r²SCAN+rVV10 run on Ge(110) slab with H atoms on the remaining surface sites, band of the Ge-H stretch of GeH bonded to three Ge (2 modes per cell) at the reacting site after the step SiH2Cl2(g) → SiHCl2* + H* (at two bonded surface atoms (bare Ge and bare Ge)), slab model with a cell area of 1.4 nm² (remark: the product may have lower forms) finished: lowest harmonic frequency in the band = 2056 cm^-1, ν̃_harm of the band's highest-wavenumber component = 2068 cm^-1